rev-vdW-DF2//r2SCAN+rVV10 run on hydroxylated α-cristobalite SiO₂(101) with 4.9 single silanols per nm², reaction O-Zr(C5H5)(NMe2)2* + NH3 → O-Zr(C5H5)(NH2)(NMe2)* + HNMe2 (co-reactant's ligand exchange; following O-H* + ZrCp(NMe2)3 → O-Zr(C5H5)(NMe2)2* + HNMe2; the grafted Zr is bonded to one O of the surface), lateral cell area of 1.63 nm² (remark: not checked against measurements) finished: E_ads before reaction (negative = bound) = -0.68 eV, reaction energy ΔE, separated reactants → separated products, at the most favorable site found = 0.13 eV